{"formula": "CoFe4Ni3", "sg": "C2", "xc": "PBEsol", "formation energy per atom [eV/atom]": 0.01}
{"formula": "BeCd2Se2Te", "sg": "P3m1", "xc": "PBEsol", "formation energy per atom [eV/atom]": -0.49}
{"formula": "Mn₄NbGa₃", "sg": "I4/mmm, #139", "xc": "PET-OMat-S (machine-learned potential)", "formation energy per atom [eV/atom]": -0.14}
{"formula": "Yb₂H₃Br", "sg": "P-3m1, #164", "xc": "SevenNet-0 (machine-learned potential)", "formation energy per atom [eV/atom]": -1.07}